Calculations on tetragonal Rh2TeO6 (P42/mnm) with r2SCAN yield an electric field gradient (EFG) Vzz at rhodium nuclei of 5.73 ×10²¹ V/m², a ηQ(Rh) of 0.56, an electric field gradient (EFG) Vzz at tellurium nuclei of 5.11 ×10²¹ V/m² and a ηQ(Te) of 0.32.
Calculations on monoclinic La6Ni2Rh (P21/c) with r2SCAN yield an electric field gradient (EFG) Vzz at nickel nuclei of -6.37 ×10²¹ V/m², a ηQ(Ni) of 0.41, an absolute value of eQV_zz/h at the nickel nucleus of 25.0 MHz, a highest nuclear quadrupole resonance frequency of nickel of 12.8 MHz, an electric field gradient (EFG) Vzz at rhodium nuclei of 4.85 ×10²¹ V/m² and a ηQ(Rh) of 0.64.
With r2SCAN+rVV10, we obtain for monoclinic C8H10N4Se2 (C2/c) an electric field gradient (EFG) Vzz at selenium nuclei of -64.4 ×10²¹ V/m² and a ηQ(Se) of 0.41.
Calculations on trigonal CsBiCdI6 (P312) with r2SCAN+rVV10 yield an electric field gradient (EFG) Vzz at cesium nuclei of -4.03 ×10²¹ V/m², a ηQ(Cs) of 0.00, an absolute value of eQV_zz/h at the cesium nucleus of 0.334 MHz, a highest nuclear quadrupole resonance frequency of cesium of 0.072 MHz, an electric field gradient (EFG) Vzz at bismuth nuclei of -0.85 ×10²¹ V/m² and a ηQ(Bi) of 0.00.
Calculations on tetragonal Sr2Ir3CuGe4 (P-4m2) with r2SCAN yield an electric field gradient (EFG) Vzz at strontium nuclei of 2.74 ×10²¹ V/m², a ηQ(Sr) of 0.71, an absolute value of eQV_zz/h at the strontium nucleus of 20.2 MHz, a highest nuclear quadrupole resonance frequency of strontium of 3.22 MHz, an electric field gradient (EFG) Vzz at copper nuclei of 3.83 ×10²¹ V/m² and a ηQ(Cu) of 0.00.
With r2SCAN, we obtain for orthorhombic BaCa2Al2Ge2 (Immm) an electric field gradient (EFG) Vzz at germanium nuclei of -2.21 ×10²¹ V/m², a ηQ(Ge) of 0.73, an absolute value of eQV_zz/h at the germanium nucleus of 10.5 MHz and a highest nuclear quadrupole resonance frequency of germanium of 1.67 MHz.
With r2SCAN+rVV10, we obtain for RbAg2SbS4 (P3221) an electric field gradient (EFG) Vzz at antimony nuclei of 1.05 ×10²¹ V/m², a ηQ(Sb) of 0.28, an absolute value of eQV_zz/h at the antimony nucleus of 13.8 MHz and a highest nuclear quadrupole resonance frequency of antimony of 4.08 MHz.
With r2SCAN, we obtain for rhombohedral Bi6ZrO12 (R-3) an electric field gradient (EFG) Vzz at bismuth nuclei of -16.5 ×10²¹ V/m², a ηQ(Bi) of 0.76, an absolute value of eQV_zz/h at the bismuth nucleus of 168 MHz, a highest nuclear quadrupole resonance frequency of bismuth of 26.6 MHz, an electric field gradient (EFG) Vzz at zirconium nuclei of 3.36 ×10²¹ V/m² and a ηQ(Zr) of 0.00.
Calculations on monoclinic K3Sm2SbTe6 (C2/m) with r2SCAN+rVV10 yield an electric field gradient (EFG) Vzz at antimony nuclei of -3.26 ×10²¹ V/m², a ηQ(Sb) of 0.01, an absolute value of eQV_zz/h at the antimony nucleus of 42.8 MHz and a highest nuclear quadrupole resonance frequency of antimony of 12.8 MHz.
With r2SCAN, we obtain for SrCaRu2Ge2 (P4mm) an electric field gradient (EFG) Vzz at strontium nuclei of -3.79 ×10²¹ V/m², a ηQ(Sr) of 0.00, an absolute value of eQV_zz/h at the strontium nucleus of 28.0 MHz, a highest nuclear quadrupole resonance frequency of strontium of 4.66 MHz, an electric field gradient (EFG) Vzz at calcium nuclei of -0.54 ×10²¹ V/m² and a ηQ(Ca) of 0.00.
With r2SCAN, we obtain for monoclinic Hf2Zr8Ti (C2/m) an electric field gradient (EFG) Vzz at hafnium nuclei of 6.61 ×10²¹ V/m², a ηQ(Hf) of 0.86, an absolute value of eQV_zz/h at the hafnium nucleus of 539 MHz, a highest nuclear quadrupole resonance frequency of hafnium of 106 MHz, an electric field gradient (EFG) Vzz at titanium nuclei of 2.51 ×10²¹ V/m² and a ηQ(Ti) of 0.16.
Calculations on MgPd3Pt6 (P21/m) with r2SCAN yield an electric field gradient (EFG) Vzz at magnesium nuclei of -0.51 ×10²¹ V/m², a ηQ(Mg) of 0.41, an absolute value of eQV_zz/h at the magnesium nucleus of 2.44 MHz and a highest nuclear quadrupole resonance frequency of magnesium of 0.710 MHz.
Calculations on monoclinic RbTl2TcBr8 (P2/m) with r2SCAN+rVV10 yield an electric field gradient (EFG) Vzz at technetium nuclei of -2.23 ×10²¹ V/m², a ηQ(Tc) of 0.32, an absolute value of eQV_zz/h at the technetium nucleus of 6.97 MHz and a highest nuclear quadrupole resonance frequency of technetium of 1.15 MHz.
With r2SCAN, we obtain for monoclinic Sc4Ti2Ga3N3 (C2/c) an electric field gradient (EFG) Vzz at titanium nuclei of 1.52 ×10²¹ V/m², a ηQ(Ti) of 0.40, an absolute value of eQV_zz/h at the titanium nucleus of 9.08 MHz and a highest nuclear quadrupole resonance frequency of titanium of 1.91 MHz.
Calculations on monoclinic Mn2ZnGa2 (C2/m) with r2SCAN yield an electric field gradient (EFG) Vzz at manganese nuclei of -1.22 ×10²¹ V/m², a ηQ(Mn) of 0.29, an absolute value of eQV_zz/h at the manganese nucleus of 9.75 MHz, a highest nuclear quadrupole resonance frequency of manganese of 2.88 MHz, an electric field gradient (EFG) Vzz at zinc nuclei of -8.16 ×10²¹ V/m² and a ηQ(Zn) of 0.23.
Calculations on tetragonal Ca4SiAs (P4/mmm) with r2SCAN yield an electric field gradient (EFG) Vzz at arsenic nuclei of -0.68 ×10²¹ V/m², a ηQ(As) of 0.00, an absolute value of eQV_zz/h at the arsenic nucleus of 5.09 MHz and a highest nuclear quadrupole resonance frequency of arsenic of 2.55 MHz.
With r2SCAN, we obtain for rhombohedral Cu3Al (R-3m) an electric field gradient (EFG) Vzz at copper nuclei of 3.00 ×10²¹ V/m², a ηQ(Cu) of 0.53, an absolute value of eQV_zz/h at the copper nucleus of 16.0 MHz, a highest nuclear quadrupole resonance frequency of copper of 8.35 MHz, an electric field gradient (EFG) Vzz at aluminum nuclei of 0.26 ×10²¹ V/m² and a ηQ(Al) of 0.00.
Calculations on Sc3Co2Ni (P4/mmm) with r2SCAN yield an electric field gradient (EFG) Vzz at cobalt nuclei of 0.52 ×10²¹ V/m², a ηQ(Co) of 0.00, an absolute value of eQV_zz/h at the cobalt nucleus of 5.31 MHz, a highest nuclear quadrupole resonance frequency of cobalt of 1.14 MHz, an electric field gradient (EFG) Vzz at nickel nuclei of -0.77 ×10²¹ V/m² and a ηQ(Ni) of 0.00.
Calculations on Fe3NiP2 (Pmc21) with r2SCAN yield an electric field gradient (EFG) Vzz at nickel nuclei of -1.61 ×10²¹ V/m², a ηQ(Ni) of 0.74, an absolute value of eQV_zz/h at the nickel nucleus of 6.29 MHz and a highest nuclear quadrupole resonance frequency of nickel of 3.42 MHz.
Calculations on tetragonal Sc2Rh5SiB2 (P4/mbm) with r2SCAN yield an electric field gradient (EFG) Vzz at boron nuclei of -0.39 ×10²¹ V/m², a ηQ(B) of 0.12, an absolute value of eQV_zz/h at the boron nucleus of 0.381 MHz and a highest nuclear quadrupole resonance frequency of boron of 0.191 MHz.
With r2SCAN+rVV10, we obtain for orthorhombic MgZnSe2 (Pna21) an electric field gradient (EFG) Vzz at magnesium nuclei of 0.115 ×10²¹ V/m², a ηQ(Mg) of 0.76, an absolute value of eQV_zz/h at the magnesium nucleus of 0.554 MHz, a highest nuclear quadrupole resonance frequency of magnesium of 0.152 MHz, an electric field gradient (EFG) Vzz at zinc nuclei of 0.125 ×10²¹ V/m² and a ηQ(Zn) of 0.43.
With r2SCAN, we obtain for hexagonal La2IrPdP2 (P-6m2) an electric field gradient (EFG) Vzz at lanthanum nuclei of -5.35 ×10²¹ V/m², a ηQ(La) of 0.00, an absolute value of eQV_zz/h at the lanthanum nucleus of 26.6 MHz and a highest nuclear quadrupole resonance frequency of lanthanum of 5.71 MHz.
With r2SCAN, we obtain for orthorhombic RhPt3Sn2 (Pmc21) an electric field gradient (EFG) Vzz at rhodium nuclei of -4.49 ×10²¹ V/m² and a ηQ(Rh) of 0.96.
Calculations on monoclinic Co5Rh2 (C2/c) with r2SCAN yield an electric field gradient (EFG) Vzz at rhodium nuclei of 1.15 ×10²¹ V/m² and a ηQ(Rh) of 0.82.